| Compound | Symmetry | Case | Functional | Vacuum work function [eV] |
|---|---|---|---|---|
| NbMo(100) slab | #65 | slab thickness = 12.8 Å | PBEsol | 3.82 |
| NbWS2Se2 | - | sheet | r²SCAN | 5.97 |
| BaNi2As2(001) slab | #12 | slab thickness = 7.8 Å | PBEsol | 4.09 |
| LuAuSn | - | (110) film, about 7 Å thick | PBE | 4.21 |